{"formula": "TiHf2S5Se", "sg": "P3m1, #156", "xc": "r²SCAN+D3(BJ)", "density [g/cm³]": 5.496, "mean distance to the nearest neighbour [Å]": 2.513, "lattice constant a [Å]": 3.579, "lattice constant c [Å]": 17.54, "mean distance from the Ti site to its 6 nearest neighbours [Å]": 2.459}
{"formula": "Tl4BaSb2", "sg": "C2/m, #12", "xc": "PBEsol", "density [g/cm³]": 8.940, "mean distance to the nearest neighbour [Å]": 3.103, "lattice constant a [Å]": 10.99, "lattice constant b [Å]": 5.341, "lattice constant c [Å]": 9.359, "β of the conventional cell [°]": 125.9}
{"formula": "Co4FeV3", "sg": "I4/mmm, #139", "xc": "PBEsol", "density [g/cm³]": 8.471, "mean distance to the nearest neighbour [Å]": 2.458, "lattice constant a [Å]": 3.534, "lattice constant c [Å]": 13.95, "mean distance from the V site to its 12 nearest neighbours [Å]": 2.496}
{"formula": "RuTi3", "sg": "P4/mmm, #123", "xc": "r2SCAN", "density [g/cm³]": 6.422, "mean distance to the nearest neighbour [Å]": 2.696, "lattice constant a [Å]": 3.067, "lattice constant c [Å]": 6.724, "shortest distance from Ru to another atom [Å]": 2.645}